Simulation summary

Task: estimate the PBEsol result for rutile-type TiO2 with 1 Ta on the Ti sublattice and 1 N on the O sublattice per 16-formula-unit cell (lowest arrangement found, stress-free, space group Cm) (remark: not checked against measurements).
Answer: lowest zone-center optical phonon (48-atom cell, no LO-TO splitting) 46 cm-1 and highest zone-center optical phonon (48-atom cell, no LO-TO splitting) 846 cm-1

Q: What does PBEsol give for (Ga, P) co-doped anatase TiO2 (1 Ga_Ti + 1 P_Ti in 16 f.u.) (lowest arrangement found, stress-free, space group P1) (remark: not checked against measurements)?
A: The lowest zone-center optical phonon (48-atom cell, no LO-TO splitting) is 56 cm-1 and the highest zone-center optical phonon (48-atom cell, no LO-TO splitting) is 1037 cm-1.

Task: estimate the PBEsol result for a (100)-oriented TiO2/GeO2 superlattice in the rutile structure (1 and 3 cation planes in turn, stress-free, space group P2/m) (remark: not checked against measurements).
Answer: lowest zone-center optical phonon (24-atom cell, no LO-TO splitting) 91 cm-1 and highest zone-center optical phonon (24-atom cell, no LO-TO splitting) 808 cm-1

Task: estimate the PBEsol result for perovskite CaHfO3 ((001) film at +1% biaxial strain, space group P21/m) (remark: not checked against measurements).
Answer: lowest zone-center optical phonon (20-atom cell, no LO-TO splitting) 79 cm-1 and highest zone-center optical phonon (20-atom cell, no LO-TO splitting) 781 cm-1

Task: estimate the PBEsol result for anatase TiO2 with 2 Bi for Ti and 1 O vacancy in 8 formula units (lowest arrangement found, stress-free, space group P-1) (remark: not checked against measurements; the anatase cell is probably only metastable).
Answer: lowest zone-center optical phonon (23-atom cell, no LO-TO splitting) 46 cm-1 and highest zone-center optical phonon (23-atom cell, no LO-TO splitting) 805 cm-1

Q: What does PBEsol give for a perovskite (CaTiO3)_8 cell with 1 H inserted interstitially and Ga occupying 1 of the Ti positions (lowest arrangement found, stress-free, space group P1) (remark: not checked against measurements)?
A: The lowest zone-center optical phonon (41-atom cell, no LO-TO splitting) is 57 cm-1 and the highest zone-center optical phonon (41-atom cell, no LO-TO splitting) is 3285 cm-1.

Q: What does PBEsol give for Sc-substituted rutile TiO2 with interstitial lithium (8-f.u. supercell, 2 Sc_Ti, 2 Li_i) (lowest arrangement found, stress-free, space group C2) (remark: not checked against measurements)?
A: The lowest zone-center optical phonon (26-atom cell, no LO-TO splitting) is 78 cm-1 and the highest zone-center optical phonon (26-atom cell, no LO-TO splitting) is 798 cm-1.

Task: estimate the PBEsol result for anatase TiO2 with 2 Y for Ti and 2 interstitial H in 8 formula units (lowest arrangement found, stress-free, space group P1) (remark: not checked against measurements; the anatase cell is partly reconstructed).
Answer: lowest zone-center optical phonon (26-atom cell, no LO-TO splitting) 44 cm-1 and highest zone-center optical phonon (26-atom cell, no LO-TO splitting) 2821 cm-1

Q: What does PBEsol give for a (100)-oriented TiO2/ZrO2 superlattice in the rutile structure (1 and 3 cation planes in turn, stress-free, space group P2) (remark: not checked against measurements)?
A: The lowest zone-center optical phonon (24-atom cell, no LO-TO splitting) is 81 cm-1 and the highest zone-center optical phonon (24-atom cell, no LO-TO splitting) is 792 cm-1.

Q: What does PBEsol give for the Ruddlesden-Popper phase Sr2TiO4 with 2 Ca substituted for Sr in a cell of 4 formula units (lowest arrangement found, stress-free, space group Cm) (remark: not checked against measurements; its symmetry isn't settled)?
A: The lowest zone-center optical phonon (28-atom cell, no LO-TO splitting) is 28 cm-1 and the highest zone-center optical phonon (28-atom cell, no LO-TO splitting) is 814 cm-1.

Task: estimate the PBEsol result for a (110) superlattice of rock-salt MgO and BeO (2 and 2 cation planes in turn, stress-free, space group P1) (remark: not checked against measurements; the rock-salt cell is probably only metastable).
Answer: lowest zone-center optical phonon (16-atom cell, no LO-TO splitting) 200 cm-1 and highest zone-center optical phonon (16-atom cell, no LO-TO splitting) 1006 cm-1

Task: estimate the PBEsol result for rutile TiO2 with 1 Er for Ti and 1 F for O in 8 formula units (lowest arrangement found, stress-free, space group Cm) (remark: not checked against measurements).
Answer: lowest zone-center optical phonon (24-atom cell, no LO-TO splitting) 44 cm-1 and highest zone-center optical phonon (24-atom cell, no LO-TO splitting) 806 cm-1

Task: estimate the PBEsol result for a (001)-oriented TiO2/ZrO2 superlattice in the rutile structure (3 and 3 cation planes in turn, stress-free, space group Amm2) (remark: not checked against measurements).
Answer: lowest zone-center optical phonon (36-atom cell, no LO-TO splitting) 20 cm-1 and highest zone-center optical phonon (36-atom cell, no LO-TO splitting) 786 cm-1

Task: estimate the PBEsol result for rutile-type TiO2 with 1 In on the Ti sublattice and 1 F on the O sublattice per 8-formula-unit cell (lowest arrangement found, stress-free, space group Cm) (remark: not checked against measurements).
Answer: lowest zone-center optical phonon (24-atom cell, no LO-TO splitting) 25 cm-1 and highest zone-center optical phonon (24-atom cell, no LO-TO splitting) 799 cm-1

Task: estimate the PBEsol result for anatase TiO2 with 3 Te for Ti in 8 formula units (one quasi-random cell, stress-free, space group P1) (remark: not checked against measurements; the anatase cell is partly reconstructed).
Answer: lowest zone-center optical phonon (24-atom cell, no LO-TO splitting) 40 cm-1 and highest zone-center optical phonon (24-atom cell, no LO-TO splitting) 852 cm-1

Q: What does PBEsol give for rutile TiO2 with 1 Ti replaced by Al and 1 by Ta in a supercell of 16 formula units (lowest arrangement found, stress-free, space group Fmmm) (remark: not checked against measurements)?
A: The lowest zone-center optical phonon (48-atom cell, no LO-TO splitting) is 49 cm-1 and the highest zone-center optical phonon (48-atom cell, no LO-TO splitting) is 811 cm-1.

Task: estimate the PBEsol result for Sn-doped CaTiO3 perovskite (6 Sn replacing Ti per 8 f.u.) (one quasi-random cell, stress-free, space group P21) (remark: not checked against measurements).
Answer: lowest zone-center optical phonon (40-atom cell, no LO-TO splitting) 82 cm-1 and highest zone-center optical phonon (40-atom cell, no LO-TO splitting) 739 cm-1

Q: What does PBEsol give for rutile TiO2 with 1 Ti replaced by Ga and 1 by P in a supercell of 8 formula units (lowest arrangement found, stress-free, space group P1) (remark: not checked against measurements; functionals give different space groups)?
A: The lowest zone-center optical phonon (24-atom cell, no LO-TO splitting) is 56 cm-1 and the highest zone-center optical phonon (24-atom cell, no LO-TO splitting) is 883 cm-1.

Task: estimate the PBEsol result for Ruddlesden-Popper Sr3Ti2O7 ((001) film at +1% biaxial strain, space group Fmm2) (remark: not checked against measurements; its symmetry isn't settled).
Answer: lowest zone-center optical phonon (24-atom cell, no LO-TO splitting) 23 cm-1 and highest zone-center optical phonon (24-atom cell, no LO-TO splitting) 792 cm-1

Q: What does PBEsol give for Ruddlesden-Popper Sr2ZrO4 ((001) film at -2% biaxial strain, space group Pbca) (remark: not checked against measurements)?
A: The lowest zone-center optical phonon (28-atom cell, no LO-TO splitting) is 65 cm-1 and the highest zone-center optical phonon (28-atom cell, no LO-TO splitting) is 781 cm-1.

Q: What does PBEsol give for Al-doped, O-deficient anatase TiO2 (2 Al_Ti + 1 V_O in 16 f.u.) (lowest arrangement found, stress-free, space group P2/m) (remark: not checked against measurements)?
A: The lowest zone-center optical phonon (47-atom cell, no LO-TO splitting) is 41 cm-1 and the highest zone-center optical phonon (47-atom cell, no LO-TO splitting) is 952 cm-1.

Q: What does PBEsol give for Sn-doped CaTiO3 perovskite (5 Sn replacing Ti per 8 f.u.) (one quasi-random cell, stress-free, space group P1) (remark: not checked against measurements)?
A: The lowest zone-center optical phonon (40-atom cell, no LO-TO splitting) is 89 cm-1 and the highest zone-center optical phonon (40-atom cell, no LO-TO splitting) is 748 cm-1.

Task: estimate the PBEsol result for perovskite SrTiO3 with 1 La and 1 Li both substituting for Sr per 8 formula units (lowest arrangement found, stress-free, space group Amm2) (remark: not checked against measurements).
Answer: lowest zone-center optical phonon (40-atom cell, no LO-TO splitting) 49 cm-1 and highest zone-center optical phonon (40-atom cell, no LO-TO splitting) 821 cm-1

Task: estimate the PBEsol result for TiO2 in the rutile structure with Ca on 1 of the Ti sites and 1 O site left vacant in 16 formula units (lowest arrangement found, stress-free, space group Fmm2) (remark: not checked against measurements; the rutile cell can't hold a distortion that may lower it).
Answer: lowest zone-center optical phonon (47-atom cell, no LO-TO splitting) 53 cm-1 and highest zone-center optical phonon (47-atom cell, no LO-TO splitting) 835 cm-1

Task: estimate the PBEsol result for rocksalt MgO with 2 Mg replaced by Be in a supercell of 16 formula units (one quasi-random cell, (111) film at -2% biaxial strain, space group P1) (remark: not checked against measurements).
Answer: lowest zone-center optical phonon (32-atom cell, no LO-TO splitting) 199 cm-1 and highest zone-center optical phonon (32-atom cell, no LO-TO splitting) 813 cm-1

Task: estimate the PBEsol result for rutile TiO2 with 1 Ti replaced by Al and 1 by Sb in a supercell of 8 formula units (lowest arrangement found, stress-free, space group Cm) (remark: not checked against measurements).
Answer: lowest zone-center optical phonon (24-atom cell, no LO-TO splitting) 33 cm-1 and highest zone-center optical phonon (24-atom cell, no LO-TO splitting) 801 cm-1

Q: What does PBEsol give for the Ruddlesden-Popper phase Sr3Ti2O7 with 1 Pb substituted for Sr in a cell of 2 formula units (stress-free, space group P1) (remark: not checked against measurements)?
A: The lowest zone-center optical phonon (24-atom cell, no LO-TO splitting) is 61 cm-1 and the highest zone-center optical phonon (24-atom cell, no LO-TO splitting) is 810 cm-1.

Q: What does PBEsol give for Ca-substituted SrTiO3 perovskite (1 Ca replacing Ti, 1 O vacancy, 4-f.u. cell) (lowest arrangement found, stress-free, space group Cm) (remark: not checked against measurements; the perovskite cell is partly reconstructed)?
A: The lowest zone-center optical phonon (19-atom cell, no LO-TO splitting) is 86 cm-1 and the highest zone-center optical phonon (19-atom cell, no LO-TO splitting) is 799 cm-1.

Q: What does PBEsol give for perovskite CaTiO3 with 2 La for Ca and 2 Ga for Ti in 8 formula units (one quasi-random cell, stress-free, space group Pm) (remark: not checked against measurements)?
A: The lowest zone-center optical phonon (40-atom cell, no LO-TO splitting) is 46 cm-1 and the highest zone-center optical phonon (40-atom cell, no LO-TO splitting) is 781 cm-1.

Q: What does PBEsol give for a rutile cell of 8 TiO2 formula units in which zirconium replaces 1 of the titanium atoms ((101) film clamped to the lattice of RuO2, space group P-1) (remark: not checked against measurements; for one orientation of the dopants)?
A: The lowest zone-center optical phonon (24-atom cell, no LO-TO splitting) is 24 cm-1 and the highest zone-center optical phonon (24-atom cell, no LO-TO splitting) is 833 cm-1.

Q: What does PBEsol give for perovskite-phase SrTiO3 with La occupying 1 of the Sr sites and Sc occupying 1 of the Ti sites in 8 formula units (one quasi-random cell, stress-free, space group R3) (remark: not checked against measurements)?
A: The lowest zone-center optical phonon (40-atom cell, no LO-TO splitting) is 35 cm-1 and the highest zone-center optical phonon (40-atom cell, no LO-TO splitting) is 806 cm-1.

Q: What does PBEsol give for perovskite-phase BaTiO3 ((001) film at +1% biaxial strain, space group Amm2) (remark: not checked against measurements)?
A: The lowest zone-center optical phonon (20-atom cell, no LO-TO splitting) is 52 cm-1 and the highest zone-center optical phonon (20-atom cell, no LO-TO splitting) is 767 cm-1.